Simulation summary

* monoclinic In5Cd2Mg5 (space group C2/m): r2SCAN enthalpy of formation -0.08 eV per atom
* hexagonal InHf3B2 (space group P63/mmc): r2SCAN enthalpy of formation -0.51 eV per atom
* triclinic W8GaSc7Sr16O48 (space group P-1): HSE06 enthalpy of formation -2.89 eV per atom
* rhombohedral RhNb8 (space group R-3): r2SCAN enthalpy of formation -0.13 eV per atom